{"formula": "amorphous Al2O3 surface with an OH density of 7.2 nm⁻²", "case": "reaction O-H* + MoO2Cl2 → O-MoO2Cl* + HCl at a full inhibitor layer of benzotriazole (bound by benzotriazole + OH* → C6H4N3* + H2O; 3.6 per nm²), surface cell area 1.11 nm², p = 10 Pa", "xc": "transition-state theory on optB88-vdW//r2SCAN+rVV10", "remark": "not checked against measurements; one patch of a glass that a learned potential made; the slab has a lower form; with estimated vibrations", "log10 of the net rate per site in s⁻¹, ignoring competing reactions (250 °C)": -9.7, "log10 of the net rate per site in s⁻¹, ignoring competing reactions (400 °C)": -7.8, "log10 of the net rate per site in s⁻¹, ignoring competing reactions (550 °C)": -6.6}
{"formula": "CH2OH* → CHOH* + H* on the Si-terminated tetragonal MoSi2(112) surface", "xc": "harmonic transition-state theory on r2SCAN+rVV10//rev-vdW-DF2", "remark": "the same calculation in rev-vdW-DF2 missed its lab check on barriers; the surface itself rearranges; the barrier may be too low, as DFT didn't follow the whole path", "log10 of the backward rate constant in s⁻¹ (300 °C, per site at unit coverages)": 2.2}
{"formula": "rutile GeO2", "sg": "P42/mnm", "case": "vacancy of Ge, charge 0, spin 1, about Cs symmetry, nucleus: Ge with 6 O at 1.78 to 2.13 Å, 2.83 Å from the atom with the most spin", "xc": "DD-PBE0 on HSE06 geometries", "remark": "a lower, rearranged state exists; the state is in doubt; the ground state is unsure; the sign means little, as η is near 1", "quadrupole coupling eQVzz/h of ⁷³Ge [MHz]": 20.1}
{"formula": "CH2CHCHCH2(ads) on Ru(10-11)", "xc": "r2SCAN+rVV10//rev-vdW-DF2", "remark": "the same calculation in rev-vdW-DF2 missed its lab check on binding energies", "harmonic free energy of adsorption at 10 Pa (200 °C) [eV]": -1.88, "harmonic free energy of adsorption at 10 Pa (300 °C) [eV]": -1.59, "harmonic free energy of adsorption at 10 Pa (400 °C) [eV]": -1.31}
{"formula": "amorphous-phase InGaZnO4", "case": "In atom (bonded to 5 O; 3.91 Å from the defect) at interstitial H (charge -1; as a hydroxyl; nearest metals Zn at 2.2 Å, Ga at 2.2 Å, Ga at 2.6 Å, Zn at 2.8 Å and In at 3.1 Å)", "xc": "r²SCAN", "remark": "such values missed their lab check, which had only other elements; a learned potential made the glass; metals trap two of the electrons, and in HSE06 such forms are almost never as stable as charge +1; includes a lasting rearrangement of the glass", "quadrupole coupling C_Q of ¹¹⁵In [MHz]": -195, "field-gradient asymmetry η": 0.51}
{"formula": "a-SiO2 (4.1 OH/nm²)", "case": "band of the antisymmetric Hf-Cl stretch of Cl bonded to Hf (one mode per cell) at the reacting site before the step O-H* + O-HfCl3* → (O)2HfCl2* + HCl (earlier: HfCl4 binds at O-H and loses Cl as HCl), cell area 1.5 nm²", "xc": "r2SCAN+rVV10", "remark": "not checked against measurements; one small patch, and a learned potential made the glass; less sure, as it couples to atoms that were held", "infrared intensity (per cell, field normal to the surface) [km/mol]": 2.4}
{"formula": "reaction C2F3(g) + e⁻ → CF2C⁺(g) + F⁻(g) + e⁻", "case": "parent molecule: trifluorovinyl radical", "xc": "r2SCAN-D4//ωB97X-D3(BJ)", "remark": "not checked against measurements", "thermochemical threshold energy at 0 K [eV]": 12.21}
{"formula": "Lu vacancy on Al/Lu-terminated C15 Al2Lu(110)", "case": "ideal surface with the energetically preferred termination", "xc": "PBEsol + transition-state theory with r2SCAN vibrations", "remark": "the same calculation in r2SCAN missed its lab check on pure metals' adatoms; this ideal face wouldn't be stable in equilibrium", "log10 of the defect's own diffusion coefficient in cm²/s at 300 °C (along [-110])": -10.5, "log10 of the surface mass-transport diffusivity δD in cm³/s at 100 °C (along [-110], stoichiometric crystal)": -29.8, "log10 of the surface mass-transport diffusivity δD in cm³/s at 300 °C (along [-110], stoichiometric crystal)": -22.7, "log10 of the surface mass-transport diffusivity δD in cm³/s at 400 °C (along [-110], stoichiometric crystal)": -20.8}
{"formula": "HfO2 (polar orthorhombic Pca2₁) doped with Sc on 6.25% of the cation sublattice and charge-balanced by vacancies on 1.56% of O sites", "case": "(001) layer strained biaxially by +2%, random alloy modelled by a single Hf30Sc2O63 SQS, no domain walls, long axis as 1 and polarization direction as 3, fluorite taken as the nonpolar reference", "xc": "r²SCAN", "remark": "not checked against measurements", "piezoelectric constant d33,f of a clamped film (along its normal) [pm/V]": -5.20}
{"formula": "cubic Rh", "sg": "Fm-3m", "case": "freestanding 0.38-nm-thick (100)-oriented thin film, 2-layer slab", "xc": "RPBE on rescaled r2SCAN geometries", "remark": "not checked against measurements", "excess energy over the bulk crystal (0 K) [eV/atom]": 0.988, "excess energy per nominal surface area (0 K) [J/m²]": 2.13}
{"formula": "gas-phase dissociative ionization e⁻ + SH(NEtMe) → SH⁺ + NEtMe + 2 e⁻", "xc": "B2GP-PLYP-D3(BJ)//ωB97X-D3(BJ)", "remark": "not checked against measurements", "thermochemical threshold energy at 0 K [eV]": 12.72}
{"formula": "AlHF(ads) on Mo(110)", "xc": "rev-vdW-DF2", "remark": "some starts fell apart, so it may be short-lived", "shortest bond from adsorbate Al to surface Mo [Å]": 2.59, "shortest bond from adsorbate H to surface Mo [Å]": 1.81, "Al-F bond length within the adsorbate [Å]": 1.66, "Al-H bond length within the adsorbate [Å]": 1.89}